First-principles data

* CaIr2 (P63/mmc): DFT-r2SCAN net spin moment 0.00 μ_B/atom
* Ta₄VC₅ (I4/m, No. 87): DFT-r2SCAN calculated density 12.80 g/cm^3, energy above the convex hull of competing phases 20 meV/atom, DOS at the Fermi level 0.30 per eV per atom
* InSeS (P2₁/c, No. 14): r2SCAN+rVV10 (remark: no self-trapped carrier was found) hole self-trapping energy 0.00 eV
* BiScO₄ (Cmmm, No. 65): DFT-HSE06 computed electronic band gap 1.75 eV